DFT results

When a (10-10)-oriented Y6MnSn2 surface (space group P-62m, No. 189) (film 20.9 angstroms in thickness) is calculated with r²SCAN (remark: doubtful), the spin polarization near the Fermi level is -61.29 %.
When Ti2FePtSb2 (space group I-42d, No. 122) is calculated with r²SCAN, the cell volume per atom is 18 Å^3/atom.
When a vanadium substitutional on titanium in Zr2TiSi2 (space group P4/mbm, No. 127) (substituted fraction x = 1/6) is calculated with r2SCAN-L (remark: doubtful: it includes the strain energy of another functional's geometry), the substitution energy E_sub is 0.5 eV.
We ran HSE06 on Hf2Ta2NbC5 (space group I4/mmm) and found that its density of states within about 0.2 eV of the Fermi energy is 0.247 states/eV per atom.
When a (110)-oriented MnNiN2 surface (space group I-42d, No. 122) (film 4.5 angstroms in thickness) is calculated with r²SCAN, the density of states within about 0.2 eV of the Fermi energy is 0.559 states/eV per atom.
When the neutral point defect Si_C in Zr4C2SiSn (space group P-6m2, No. 187) (supercell of 32 atoms) is calculated with HSE06, the density of states within about 0.4 eV of the Fermi energy is 0.286 states/eV per atom.
When a neutral F vacancy in NaAgF6 (space group R-3) (32-atom cell) is calculated with HSE06, the computed widest gap in the density of states around EF is 2.813 eV, the computed energy separation between the highest filled and lowest empty states is 2.813 eV, the net spin magnetic moment per cell is 1 μ_B and the largest local spin magnetic moment μ_spin is 0.503 μ_B.
We ran r²SCAN on a (11-20)-oriented TaVCrC2 surface (space group R3m, No. 160) (film 4.5 angstroms in thickness) and found that its density of states within about 0.2 eV of the Fermi energy is 0.585 states/eV per atom.